Calculated properties

compound	system	functional	remark	result
amorphous InGaZnO4 quenched at 3 K/ps	O atom (bonded to 2 In and 2 Zn; 3.65 Å from the defect) at interstitial H (charge +1; as a hydroxyl; nearest metals Zn at 2.5 Å, In at 2.6 Å, Ga at 2.9 Å, Zn at 2.9 Å and Zn at 3.1 Å)	LAK on r²SCAN geometries	such values missed their lab check; a learned potential made the glass; includes a lasting rearrangement of the glass; the sign means little, as η is near 1	¹⁷O C_Q 2.35 MHz
non-crystalline In–Ga–Zn oxide with [In]:[Ga]:[Zn] = 2:1:1	O atom (bonded to 3 In at 2.11 to 2.21 Å), quenched structure 7, no defects	HSE06 on r²SCAN geometries	such values missed their lab check; a learned potential made the glass	¹⁷O C_Q 6.23 MHz
non-crystalline In–Ga–Zn oxide with [In]:[Ga]:[Zn] = 1:3:2	O atom (bonded to 2 Ga and 1 Zn; 3.40 Å from the defect) at an O vacancy (charge 0; the missing O was bonded to 1 In, 1 Ga and 1 Zn; nearest metals Zn at 1.7 Å, In at 2.0 Å, Ga at 2.6 Å, Zn at 3.2 Å and Ga at 3.6 Å)	r²SCAN	such values missed their lab check; a learned potential made the glass	¹⁷O C_Q 3.74 MHz; asymmetry parameter of the nuclear quadrupole interaction 0.39
amorphous In-Zn-O with In:Zn = 1:3	O atom (bonded to 3 In; to 4 In without the defect; 2.80 Å from the defect) at an O vacancy (charge +2; the missing O was bonded to 4 In; nearest metals In at 2.2 Å, In at 2.5 Å, In at 2.6 Å, In at 2.6 Å and Zn at 2.9 Å)	LAK on r²SCAN geometries	such values missed their lab check; a learned potential made the glass	¹⁷O C_Q -3.19 MHz
non-crystalline In–Ga–Zn oxide with [In]:[Ga]:[Zn] = 3:1:1	O atom (bonded to 4 In at 2.14 to 2.27 Å), quenched structure 2, no defects	r²SCAN with semicore states	such values missed their lab check; a learned potential made the glass	¹⁷O C_Q 2.92 MHz
non-crystalline In–Ga–Zn oxide with [In]:[Ga]:[Zn] = 4:2:3	O atom (bonded to 1 In and 2 Zn; to 1 In and 3 Zn without the defect; 1.78 Å from the defect) at interstitial H (charge -1; as a hydroxyl; nearest metals In at 2.3 Å, Zn at 2.5 Å, In at 2.6 Å, Zn at 2.8 Å and In at 2.9 Å)	LAK on r²SCAN geometries	such values missed their lab check; a learned potential made the glass; metals trap two of the electrons, and in HSE06 such forms are almost never as stable as charge +1; includes a lasting rearrangement of the glass	¹⁷O C_Q 3.27 MHz
amorphous In-Ga-O with In:Ga = 3:1	O atom (bonded to 3 Ga; 3.38 Å from the defect) at interstitial H (charge +1; as a hydroxyl; nearest metals In at 2.4 Å, Ga at 2.6 Å, In at 2.7 Å, In at 2.9 Å and Ga at 3.2 Å)	LAK on r²SCAN geometries	such values missed their lab check; a learned potential made the glass	¹⁷O C_Q 3.07 MHz
amorphous In-Zn-O with In:Zn = 1:2	O atom (bonded to 1 In and 3 Zn; 3.36 Å from the defect) at interstitial H (charge -1; as H on metal; nearest metals Zn at 1.6 Å, Zn at 1.8 Å, Zn at 2.3 Å, Zn at 3.1 Å and In at 3.3 Å)	LAK on r²SCAN geometries	such values missed their lab check; a learned potential made the glass; usually not the lowest form at this charge; includes a lasting rearrangement of the glass	¹⁷O C_Q -3.28 MHz
non-crystalline In–Ga–Zn oxide with [In]:[Ga]:[Zn] = 1:2:1	O atom (bonded to 2 In and 1 Ga; 3.37 Å from the defect) at an O vacancy (charge 0; the missing O was bonded to 1 In and 2 Ga; nearest metals In at 1.6 Å, Ga at 1.7 Å, Ga at 2.1 Å, Ga at 3.5 Å and Ga at 3.7 Å)	HSE06 on r²SCAN geometries	such values missed their lab check; a learned potential made the glass	¹⁷O C_Q 5.18 MHz
amorphous In-Ga-O with In:Ga = 1:5	O atom (bonded to 3 Ga; 3.86 Å from the defect) at an O vacancy holding one H (charge +1; as H on metal; the missing O was bonded to 3 Ga; nearest metals Ga at 1.8 Å, Ga at 2.2 Å, Ga at 2.3 Å, Ga at 2.8 Å and Ga at 3.4 Å)	r²SCAN	such values missed their lab check; a learned potential made the glass	¹⁷O C_Q 3.58 MHz; asymmetry parameter of the nuclear quadrupole interaction 0.54
non-crystalline In–Ga–Zn oxide with [In]:[Ga]:[Zn] = 3:1:2	O atom (bonded to 4 In at 2.10 to 2.24 Å), quenched structure 4, no defects	r²SCAN	such values missed their lab check; a learned potential made the glass; the sign means little, as η is near 1	¹⁷O C_Q -1.63 MHz; asymmetry parameter of the nuclear quadrupole interaction 0.93
Ga2O3 (amorphous)	O atom (bonded to 3 Ga at 1.86 to 1.98 Å), quenched structure 4, no defects	r²SCAN with semicore states	such values missed their lab check; a learned potential made the glass	¹⁷O C_Q 3.96 MHz
non-crystalline In–Ga–Zn oxide with [In]:[Ga]:[Zn] = 2:2:1	O atom (bonded to 3 In and 1 Ga at 2.09 to 2.18 Å), quenched structure 2, no defects	LAK on r²SCAN geometries	such values missed their lab check; a learned potential made the glass	¹⁷O C_Q 1.50 MHz
non-crystalline In–Ga–Zn oxide with [In]:[Ga]:[Zn] = 4:1:1	O atom (bonded to 2 In and 2 Zn; 3.13 Å from the defect) at an O vacancy (charge +2; the missing O was bonded to 3 In and 1 Zn; nearest metals In at 2.4 Å, In at 2.4 Å, In at 2.5 Å, Zn at 2.5 Å and Zn at 3.2 Å)	LAK on r²SCAN geometries	such values missed their lab check; a learned potential made the glass	¹⁷O C_Q 2.48 MHz
In2O3 (amorphous)	O atom (bonded to 4 In; 3.42 Å from the defect) at an O vacancy holding one H (charge -1; as H on metal; the missing O was bonded to 3 In; nearest metals In at 1.8 Å, In at 1.9 Å, In at 2.2 Å, In at 3.5 Å and In at 3.5 Å)	LAK on r²SCAN geometries	such values missed their lab check; a learned potential made the glass; it may ionize in a larger cell; metals trap two of the electrons, and in HSE06 such forms are almost never as stable as charge +1	¹⁷O C_Q 1.38 MHz
amorphous Ga-Zn-O with Ga:Zn = 5:1	O atom (bonded to 3 Ga at 1.86 to 1.93 Å) (the highest in coupling of 3 such), quenched structure 1, no defects	r²SCAN with semicore states	such values missed their lab check; a learned potential made the glass	¹⁷O C_Q 6.66 MHz
non-crystalline In–Ga–Zn oxide with [In]:[Ga]:[Zn] = 5:1:6	O atom (bonded to 2 In and 1 Zn at 1.96 to 2.12 Å), quenched structure 3, no defects	r²SCAN with semicore states	such values missed their lab check; a learned potential made the glass	¹⁷O C_Q 5.41 MHz
amorphous In-Zn-O with In:Zn = 1:5	O atom (bonded to 2 In and 1 Zn; 2.86 Å from the defect) at an O vacancy holding two H (charge 0; as two H on metals; the missing O was bonded to 3 In; nearest metals In at 2.0 Å, In at 2.3 Å, In at 2.8 Å, Zn at 3.5 Å and Zn at 3.6 Å)	LAK on r²SCAN geometries	such values missed their lab check; a learned potential made the glass	¹⁷O C_Q 4.83 MHz